{"formula": "Ba2YInSe5", "sg": "Cmc2_1", "xc": "GGA-PBE", "total magnetic moment per atom [μ_B/atom]": 0.00}
{"formula": "(H3O)Cs2HSeO4(SeO4)·H2O", "sg": "P1", "xc": "r²SCAN", "ΔEf [eV/atom]": -1.14}
{"formula": "Hf5ZnSb3", "sg": "P6_3/mcm", "xc": "r²SCAN", "D_calc [g cm⁻³]": 12.05, "cohesive energy [eV/atom]": 5.11, "density of states at the Fermi level [per eV per atom]": 0.41}
{"formula": "LiV4O5", "sg": "Immm", "xc": "r²SCAN", "total magnetic moment per atom [μ_B/atom]": 0.00}
{"formula": "FeCo2Ni", "sg": "Pm-3m", "xc": "r²SCAN", "total magnetic moment per atom [μ_B/atom]": 1.82}
{"formula": "LuInS2", "sg": "R-3m", "xc": "r²SCAN+rVV10", "ΔEf [eV/atom]": -1.58}
{"formula": "CsFeO2", "sg": "Ima2", "case": "transition: Néel", "xc": "r²SCAN linear response, Monte Carlo", "linear-response Néel temperature TN [K]": 1056}
{"formula": "Ruddlesden-Popper Ba4Zr3S10", "sg": "I4/mmm", "xc": "r²SCAN+rVV10", "ΔEf [eV/atom]": -2.19}
{"formula": "ReCoB", "sg": "P-62m", "xc": "r²SCAN", "shear modulus of elasticity [GPa]": 150, "Young's modulus [GPa]": 395}
{"formula": "Tl2NiVF6", "sg": "I4/mmm", "xc": "GGA-PBE", "D_calc [g cm⁻³]": 6.92, "formation energy ΔEcp relative to the most competing phases [meV atom⁻¹]": 223, "cohesive energy [eV/atom]": 4.10, "density of states at the Fermi level [per eV per atom]": 0.99}
{"formula": "KLiMn2O4", "sg": "C2/m", "xc": "r²SCAN+U+rVV10", "volume per atom [Å³/atom]": 10.9}
{"formula": "La2Cd3Sn3", "sg": "R-3m", "xc": "GGA-PBEsol", "total magnetic moment per atom [μ_B/atom]": 0.00}
{"formula": "Ca2Hf3O8", "sg": "C2/m", "xc": "r²SCAN", "D_calc [g cm⁻³]": 6.75, "cohesive energy [eV/atom]": 7.16}
{"formula": "MnSeO4", "sg": "Pnma", "xc": "r²SCAN+U+rVV10", "largest atom-resolved magnetic moment [μ_B]": 4.18, "magnetization [T]": 0.00, "magnetic energy difference ΔE = E_other − EFM (lowest-energy other order) [meV per magnetic atom]": -12, "experimental value": "ordered moment = 4.95 μB (β, ZnSO4 type, for Mn, 5 K, neutron diffraction)"}
{"formula": "Ti2MnCu", "sg": "Fm-3m", "case": "double counting: fixed, kelvin: 600", "xc": "PBEsol+DMFT at 600 K with a fixed double counting, paramagnetic", "gap in the paramagnetic DMFT spectral function [eV]": 0.0, "mass renormalisation factor within DMFT": 1.2, "Sommerfeld coefficient γ per formula unit from DMFT [mJ/(mol K²)]": 10.7, "max. long-lived local moment mz (DMFT, PM phase) [μ_B]": 0.2, "largest unscreened (instantaneous) local moment along one axis within DMFT [μ_B]": 1.86}
{"formula": "Rb2AgVTe4", "sg": "Fddd", "xc": "GGA-PBE", "ΔEf [eV/atom]": -0.59}
{"formula": "rubidium lead fluoride (RbPbF3)", "sg": "Pnma", "xc": "r²SCAN", "volume per atom [Å³/atom]": 19.2}
{"formula": "Ca2RuH4", "sg": "I4/mmm", "xc": "r²SCANh", "total magnetic moment per atom [μ_B/atom]": 0.00}
{"formula": "RbKNaTe3", "sg": "Amm2", "xc": "HSE", "calculated minimum direct band gap [eV]": 1.50}
{"formula": "Lu2Cu2AgAl", "sg": "Cmcm", "case": "no spin", "xc": "r²SCAN", "volume per atom [Å³/atom]": 17.6}
{"formula": "Eu2GaSi3", "sg": "P-3m1", "xc": "r²SCAN", "total magnetic moment per atom [μ_B/atom]": 0.00}
{"formula": "Mg3NiO4", "sg": "P2/c", "xc": "r²SCAN+U", "ΔEf [eV/atom]": -2.60}
{"formula": "half-Heusler LiMgBi", "sg": "F-43m", "xc": "HSEsol", "volume per atom [Å³/atom]": 25.4}
{"formula": "Ba3Co2Si2F4", "sg": "I4/mmm", "xc": "r²SCAN", "volume per atom [Å³/atom]": 19.7}
{"formula": "V2FeB2", "sg": "P4/mbm", "xc": "r²SCAN", "calculated E_gap [eV]": 0.00}
{"formula": "Cr3OsO8", "sg": "Cmmm", "xc": "r²SCAN", "ΔEf [eV/atom]": -1.95}
{"formula": "RbMo3F6", "sg": "C2/m", "xc": "r²SCAN+U", "total magnetic moment per atom [μ_B/atom]": 0.00}
{"formula": "CsCo2F7", "sg": "P4/mbm", "xc": "r²SCAN", "ΔEf [eV/atom]": -2.35}
{"formula": "cesium hexachloroantimonate(V) (CsSbCl6)", "sg": "R-3", "xc": "r²SCAN", "ΔEf [eV/atom]": -1.30}
{"formula": "RhBi3", "sg": "Pnma", "xc": "r²SCAN+rVV10", "D_calc [g cm⁻³]": 11.25, "formation energy ΔEcp relative to the most competing phases [meV atom⁻¹]": 41, "cohesive energy [eV/atom]": 3.50, "density of states at the Fermi level [per eV per atom]": 0.53, "experimental value": "density = 11.34 g/cm³ (powder, 293 K, annealed at 250 C, immersion in CCl4)"}
{"formula": "Li5In2Al3S10", "sg": "C222", "xc": "r²SCAN+rVV10", "volume per atom [Å³/atom]": 20.7}
{"formula": "SrSnN2", "sg": "R-3m", "xc": "r²SCAN+rVV10", "incompressibility [GPa]": 146}